Simulation summary

orthorhombic Cd₅Se₃Te₂ (space group Imm2, orthorhombic), -0.8% biaxial strain parallel to (010) by PET-OMAD-S+D3(BJ) (machine-learned potential) -> energy difference ΔE with respect to the unstrained lattice 0.837 meV/atom, avg. in-plane stress (+ = tension) -0.562 GPa
Pt2Mo-type VNi2 (space group Immm), +3% uniaxial strain along [001] by DFT (PBEsol) -> density of states within about 0.2 eV of the Fermi energy 0.849 states/eV per atom, avg. Fermi velocity vF 3.398 10⁵ m/s, energy difference ΔE with respect to the unstrained lattice 8.067 meV/atom, uniaxial stress (tension positive) 7.597 GPa
monoclinic HfTiSe₂Te₂ (space group Pm, monoclinic) by rVV10 -> volume per atom 27.0 Å³ per atom
trigonal Ti₆CN₅ (space group P3̄1m, trigonal) by PET-MAD-S 1.6 (machine-learned potential) -> elastic tensor component C44 130.4 GPa, Voigt-Reuss-Hill Poisson ratio ν_VRH 0.227, longitudinal sound velocity vl (polycrystalline) 9.515 km/s, polycrystalline shear wave velocity 5.652 km/s, Debye temperature from elastic wave velocities 877.2 K